Simulation summary

NiRhB (Fdd2) by r²SCAN → average QTAIM atomic volume of Ni 11.3 Å3, average QTAIM atomic volume of Rh 14.2 Å3, average QTAIM atomic volume of B 6.9 Å3
Fr2TlCrF6 (Fm-3m) by r²SCAN+U → dNN(Cr–F) 1.93 Å, dNN(Tl–F) 2.70 Å, dNN(Fr–F) 3.30 Å